Within binary-encounter-Bethe (BEB) theory on G0W0 levels//ωB97X-D3(BJ), gaseous Ir(MeCp)(C2H4)2 (name: bis(ethylene)(methylcyclopentadienyl)iridium) (remark: not checked against measurements) is found to have a Maxwell-averaged electron ionisation rate coefficient ⟨σv⟩ at T_e = 2 eV of 2.1e-15 m³/s, a Maxwell-averaged electron ionisation rate coefficient ⟨σv⟩ at T_e = 3 eV of 1.2e-14 m³/s, a Maxwell-averaged electron ionisation rate coefficient ⟨σv⟩ at T_e = 5 eV of 6.3e-14 m³/s and a Maxwell-averaged electron ionisation rate coefficient ⟨σv⟩ at T_e = 10 eV of 2.8e-13 m³/s. gaseous Sn(iPr)(NMe2)3 (name: tris(dimethylamido)(isopropyl)tin) was studied in binary-encounter-Bethe (BEB) theory on G0W0 levels//ωB97X-D3(BJ) (remark: not checked against measurements), where its Maxwell-averaged electron ionisation rate coefficient ⟨σv⟩ at T_e = 2 eV equals 1.5e-15 m³/s, its Maxwell-averaged electron ionisation rate coefficient ⟨σv⟩ at T_e = 3 eV equals 1e-14 m³/s, its Maxwell-averaged electron ionisation rate coefficient ⟨σv⟩ at T_e = 5 eV equals 5.8e-14 m³/s and its Maxwell-averaged electron ionisation rate coefficient ⟨σv⟩ at T_e = 10 eV equals 2.9e-13 m³/s.